DFT results

| Formula | Space group | System | Theory | Calculated smallest direct gap [eV] | experiment |
|---|---|---|---|---|---|
| 3C-SiC | F-43m | (110) surface, 13.9 Å film, hydrogen-capped | PBEsol | 1.625 | bulk SiC (cubic, F-43m): smallest direct gap = 6.0 eV (300 K) |